{"compound": "Rh2/H-Si(111), with one H on every top Si atom", "system": "lowest form found, including any reaction with the surface", "method": "HSE06+D3(BJ)//r²SCAN+rVV10", "remark": "the same calculation in r2SCAN+rVV10 missed its lab check; an atom lies within the surface; the lowest form lies wholly beneath the top layer; it reacts with the surface, and a lower structure may well be missing", "energy gain per atom on clustering of isolated adatoms (positive if clustering is favorable) [eV]": 0.34, "E_b = (E_slab + n E_atom − E_cluster/slab)/n [eV]": 4.57}